| crystal | symmetry | functional | remark | result |
|---|---|---|---|---|
| NaUOsO6 | P21 | r2SCAN | - | atomic volume 13.5 A^3/atom |
| Mo2TaB2 | P4/mbm | PBE | - | theoretical bandgap energy 0.00 eV |
| W4ZrC5 | P63/mmc | PBE | - | crystal density 13.32 g cm⁻³; E_hull (compound itself excluded from the hull) 192 meV/atom; cohesion energy 8.01 eV/atom; Fermi-level density of states 0.36 per eV per atom |
| OsFeCl8 | P2/c | r2SCAN+U+rVV10 | - | theoretical bandgap energy 0.94 eV |
| Mn2Ca3N2F4 | R-3m | r2SCAN | - | atomic volume 13.1 A^3/atom |
| FeMnO2 | Pnma | r2SCAN+U | - | crystal density 4.83 g cm⁻³; E_hull (compound itself excluded from the hull) 48 meV/atom |
| MoCrLi2O4 | Pmc21 | r2SCAN | the magnetic order is undecided | largest atomic magnetic moment 1.95 μB; Js 0.00 T; modulus of the electron spin polarization P(EF) 0.0 % |
| Fe4Ta7Si2C7 | I4/mmm | r2SCAN | - | largest atomic magnetic moment 2.05 μB; Js 0.00 T; modulus of the electron spin polarization P(EF) 0.0 %; lowest energy among non-FM spin configurations, referenced to FM -13 meV per magnetic atom |